DFT results

## clean Si(001)-2x1, reaction SnH4(g) → SnH3* + H* (dissociative adsorption) at neighbouring atoms of two dimers in one row (bare Si and bare Si), 2.36 nm² cell
transition-state theory on r²SCAN+rVV10 results
remark: this method missed its lab check on barriers; a barrierless path may exist; a state with two lone dangling bonds may have a lower, spin-polarized form
log10[k(400 °C)/s⁻¹], starting from the adsorbed state: 11.3
log10[k(600 °C)/s⁻¹], starting from the adsorbed state: 11.5
log10[k(800 °C)/s⁻¹], starting from the adsorbed state: 11.6
log10[k(1000 °C)/s⁻¹], starting from the adsorbed state: 11.6